| Formula | Space group | Theory | Result |
|---|---|---|---|
| BiCa2SrN3 | P21/m, No. 11 | r²SCAN | density 4.64 g/cm3; decomposition energy (negative if stable) 36 meV per atom; cohesion energy 4.06 eV atom⁻¹; electronic density of states at the Fermi level N(EF) 0.25 per eV per atom |
| Sn4CrTi2 | C2/m, No. 12 | r²SCAN | density 6.55 g/cm3; decomposition energy (negative if stable) 114 meV per atom; cohesion energy 3.80 eV atom⁻¹; electronic density of states at the Fermi level N(EF) 0.42 per eV per atom |
| HfNiS3 | Cmcm, No. 63 | r2SCAN+rVV10 | density 5.67 g/cm3; decomposition energy (negative if stable) 221 meV per atom; cohesion energy 5.23 eV atom⁻¹ |
| CoO2 | Pa-3, No. 205 | r2SCAN+U | density 5.32 g/cm3; decomposition energy (negative if stable) 198 meV per atom |